crystal	symmetry	method	E_vac − E_F [eV]
epsilon-NTi2(111) surface	P4_2/mnm	DFT (r2SCAN)	4.17